Simulation summary

Task: estimate the DFT (r2SCAN) result for tetragonal Ga1 H2 Hf1 Sb1 Ti5 in P4/mmm.
Answer: calculated band gap 0.0 eV

Task: estimate the hybrid DFT (HSE06) result for orthorhombic Cu1 Nb5 O10 Sr2 in Pma2.
Answer: calculated band gap 1.6 eV

Task: estimate the hybrid DFT (HSE06) result for monoclinic Be2 Ge1 O4 in P2₁/c.
Answer: calculated band gap 6.4 eV

Q: What does an optimally tuned hybrid with spin-orbit coupling give for RbLaIn4I8 in I-4?
A: The calculated band gap is 3.3 eV.

Q: What does r2SCAN+rVV10 give for Al7Sn2GeSiSb7 in P3m1?
A: The calculated band gap is 0.4 eV.

Q: What does hybrid DFT (HSE06) give for triclinic Al1 Ge2 K3 Li2 S8 in P1?
A: The calculated band gap is 4.1 eV.

Q: What does DFT (r2SCAN) give for NiAs-type PtBi in P63/mmc?
A: The calculated band gap is 0.0 eV.
Experiment gives it a band gap of 0 eV (B8_1, a metal, no gap).

Task: estimate the r2SCAN+rVV10 result for WReS3Br in P-1.
Answer: calculated band gap 0.0 eV